Computed values

Compound; Case; Method; Remark; ¹⁷O C_Q [MHz]; Asymmetry parameter η of the electric field gradient tensor
amorphous-phase InGaZnO4; "O atom (bonded to 3 In and 1 Zn; 2.61 Å from the defect) at an O vacancy holding two H (charge +2; as one H on metal and a hydroxyl; the missing O was bonded to 3 In and 1 Zn; nearest metals Zn at 1.7 Å, In at 2.2 Å, In at 2.3 Å, In at 2.5 Å and Zn at 3.0 Å)"; r2SCAN; "such values missed their lab check; a learned potential made the glass"; 1.40; 0.11